Calculated properties

Task: estimate the ωB97X-D3(BJ) result for the transition state of the gas-phase silylation Ni(CH2CHCH2)Cp + Si2Cl6 → Ni(SiCl3)Cp + SiCl3CH2CHCH2 (triplet path).
Answer: d(Ni–C) of the breaking bond 2.37 Å, Mayer bond order for the Ni-C bond being cleaved 0.64, Si···Si distance (breaking bond) 2.77 Å, MBO of the breaking Si–Si bond 0.50, Ni···Si separation in the nascent bond 3.40 Å and BO_Mayer(Ni–Si) of the forming bond 0.05

Task: estimate the ωB97X-D3(BJ) result for the gas-phase protolysis Ni(CH2CHCH2)2 + CH3CH2OH → Ni(CH2CHCH2)(CH3CH2O) + CH3CHCH2.
Answer: reacting Ni-C bond length in reactant 1 1.97 Å, Ni–C Mayer bond order in the first reactant (reacting bond) 1.75, net charge on the Ni atom in reactant 1 by Hirshfeld partitioning 0.10 e, separation between the H and O atoms of the second reactant's reacting bond 0.96 Å and Mayer bond order of the reacting H-O bond in the second reactant 0.98